Simulation summary

Formula	Symmetry	Case	Theory	Remark	Result
Nb_i in amorphous Si3N4	-	charge +1, Fermi level at mid-gap, mean over cells' lowest sites	DD-PBE0 on r²SCAN geometries	not checked against measurements; a learned potential made the glass; the guest binds to a flaw of the glass in some cells	solution energy relative to a free niobium atom -5.21 eV
cubic yttria	-	Al_Y–N_O pair, charge +2, C1 symmetry, local vibrational mode: the 2nd highest of 5, shared by the defect's Al and N	DFT (r2SCAN)	-	kinetic energy distribution (KED) fraction for the Al atom in the defect 0.36; fraction of the mode's kinetic energy on one O atom 1.78 Å from the defect Al atom 0.31; kinetic energy distribution (KED) fraction for the N atom in the defect 0.23; angle between ⟨111⟩ and the displacement of the defect Al atom 11 deg
germanium (111) surface, fully hydrogen-terminated with one H per top Ge atom, after adsorbing 3.2 HCl per nm²	-	removal of one surface atom as GeCl2(g), 1.25 nm² cell	HSE06//r²SCAN+rVV10	not checked against measurements; a rebuilt layer, which a real surface needn't reach; an upper bound	energy of removal at the most favourable site found, using surface ligands where any are needed 2.90 eV
diamond (carbon)	-	B_C–Ge_C pair, charge 0, spin 1/2, about C3v symmetry	r²SCAN on HSE06 geometries	-	net spin magnetization summed over all B sites 0.27 electrons; net spin magnetization summed over all C sites 0.55 electrons; net spin magnetization summed over all Ge sites 0.17 electrons
amorphous InGaZnO4 of low density (5.24 g/cm³)	-	O atom (neighbours Ga at 2.05 Å (which has 5 O), In at 2.16 Å (5 O), In at 2.21 Å (4 O), In at 2.23 Å (5 O); 2.44 Å from the defect) at an O vacancy (charge 0; the missing O was bonded to 2 In and 1 Ga; nearest metals In at 2.4 Å, In at 2.5 Å, Ga at 3.1 Å, Ga at 3.4 Å and In at 3.5 Å)	r²SCAN with a full core hole	such values missed their lab check; a learned potential made the glass	chemical shift of the O K absorption edge onset vs. the same atom with the defect absent -0.22 eV; change in oxygen K-edge X-ray absorption centroid energy from that of the same atom without the defect -0.07 eV
gaseous ZnCl(NEt2)	-	name: chloro(diethylamido)zinc	binary-encounter-Bethe (BEB) theory on G0W0 levels//ωB97X-D3(BJ)	not checked against measurements	k_ion (Maxwellian electrons, kBT = 2 eV) 5.5e-16 m³/s; k_ion (Maxwellian electrons, kBT = 3 eV) 4.1e-15 m³/s; k_ion (Maxwellian electrons, kBT = 5 eV) 2.6e-14 m³/s; k_ion (Maxwellian electrons, kBT = 10 eV) 1.4e-13 m³/s
SiOCN glass (H atomic fraction 11%, model stoichiometry Si40O40N18C10H14)	-	reaction Si-C + CH3OH → Si-OCH3 + H-C of one molecule with one Si-C bond, at one 1.88 Å bond picked as typical, with the attacked Si bonded to 2 O, 1 N and 1 C, and the leaving C to 2 H and 2 Si at angles of 106°, 106° and 129° to the bond	r²SCAN+rVV10	this method missed its lab check on reaction energies; the glass is a bond-switching model	energy change on reaction, starting from the free gas and the gas-free glass (negative when favoured) 0.27 eV
WSSe homobilayer stacked AbA AbA, atomic sequence Se-W-S-S-W-Se from the bottom	-	at +2% biaxial strain, sites lettered from the bottom, anions in capitals	r²SCAN+rVV10	not checked against measurements	energy relative to AbA BcB stacking 76.48 meV per unit cell; interlayer separation measured between the facing planes of atoms 3.713 Å
BN	F-43m	Co on B's site, charge 0, spin 1, about Cs symmetry, nucleus: B with 4 N at 1.53 to 1.58 Å, 2.6 Å from the atom with the most spin, mean of 2 alike	PBEsol on HSE06 geometries	the sign means little, as η is near 1	boron-11 quadrupole coupling constant (QCC) 0.20 MHz
wurtzite gallium nitride	-	Ca_Ga–P_N pair, net spin 1 μB at charge +2 and 0 μB at charge +1, in a metastable form at charge +2	DFT (r2SCAN)	it has rearranged away from the named sites; one charge is never the lowest (negative U); one charge would lose its carrier to a band; such energies were too low in their lab check	vertical photoluminescence energy for electron capture at charge +2 2.13 eV; vertical photoionisation energy for hole release from charge state +2 0.24 eV
TaN (tantalum nitride)	P-6m2, hexagonal	vacancy-assisted bismuth migration, on N's site, paired with a vacancy of N	optB86b-vdW on r²SCAN geometries	not checked against measurements; a structure wasn't relaxed in its final electronic state	impurity–vacancy binding energy (positive if attractive) 0.52 eV
InP (indium phosphide)	F-43m, cubic	Ti_In at the In core of the 30° Shockley partial dislocation, Burgers vector 1/6⟨112⟩, line along ⟨110⟩, glide plane (111), core structure: glide set, with its core atoms paired along the line, one defect per 16.7 Å of line	HSE06 on r²SCAN geometries	the same calculation in r2SCAN missed its lab check in Si	dislocation binding energy of the defect with charge 0, positive if attractive 0.23 eV; dislocation binding energy of the defect with charge +1, positive if attractive 0.50 eV